compound; system; functional; remark; C 1s core-level binding energy (CLBE, from the surface's pre-adsorption vacuum level, aligned to one measured peak) [eV]
fluorinated m-HfO2(001) with 7.6 bridging F/nm²; C atom (bonded to 3 H and C) of intact adsorbed EtSH, surface concentration Γ = 0.95 nm⁻²; HSE06 ΔSCF on r²SCAN+rVV10 geometries; "its lab check passed, but had no case like this; one of several forms of this termination; the surface is metastable, as it has a lower form"; 290.75
p(2×2) asymmetric-dimer reconstruction of clean Si(100); "C atom (bonded to 3 H and C; one of 4 alike) of intact adsorbed Zr(NEtMe)4, surface concentration Γ = 0.42 nm⁻²"; PBEsol ΔSCF on r²SCAN+rVV10 geometries; "its lab check passed, but had no case like this; partly dissociated, with a bond stretched by over 18%"; 290.27